First-principles data

A neutral La vacancy in La2Pt4Al3Si (P-4m2) (30-atom cell, from the pure elements) was studied in hybrid DFT (HSE06) (remark: doubtful: it includes the strain energy of another functional's geometry), where its formation energy equals 4.6 eV.

A V_Hf^× center in SrHfZr2N4 (R3m, rhombohedral) (pure-element reservoirs, 32-atom supercell) was studied in PET-OMAD-S (machine-learned potential), where its formation energy equals 5.7 eV.

Within DFT (PBEsol), a Sn_i^× center in YInSnBr6 (P312, trigonal) (pure-element reservoirs, 27-atom supercell) is found to have a formation energy of 1.6 eV.

Within DFT (r2SCAN), a V_Ba^× center (14-fold site) in Ba3SrMg4 (P4/mmm, tetragonal) (pure-element reservoirs, 32-atom supercell) is found to have a formation energy of 1.6 eV.

A W_Hf^× center (site 2 of 3) in Hf3Ti2W3C4 (P3m1, trigonal) (pure-element reservoirs, 48-atom supercell) was studied in MACE-MPA-0 (machine-learned potential), where its formation energy equals 0.4 eV.

Within DFT (PBEsol), a Vac_V^× center in UV2O6 (P-31m, trigonal) (pure-element reservoirs, 27-atom supercell) is found to have a formation energy of 3.6 eV.

Within DFT (PBEsol), a neutral Hg vacancy (site 1 of 2) in CdHg2Zn2Te5 (Cm) (30-atom cell, from the pure elements) (remark: doubtful) is found to have a formation energy of 1.4 eV.

A neutral Al-on-Ti antisite in ScTi2Al4 (I4/mmm) (28-atom cell, from the pure elements) was studied in PET-MAD-S 1.6 (machine-learned potential), where its formation energy equals 0.5 eV.